First-principles data

* Ca2AlSbO6 (C2/m, no. 12): PBEsol softest optical mode frequency at q = 0 (negative if unstable) 83.00 cm⁻¹, direction-averaged optical dielectric constant 3.981, directionally averaged long-wavelength refractive index 1.995
* Cs5H3F2 (C2/m, no. 12), -2.4% biaxial strain in the (001) plane: PBE0-1/3 calculated E_g (direct) 5.152 eV